ordered SnS0.5Se1.5 (P2/m), ultrathin sheet, 2-layer stack by HSE06 => calculated band gap 1.53 eV
YHBrI (P63mc) by r2SCAN+D3(BJ) => formation energy -1.75 eV/atom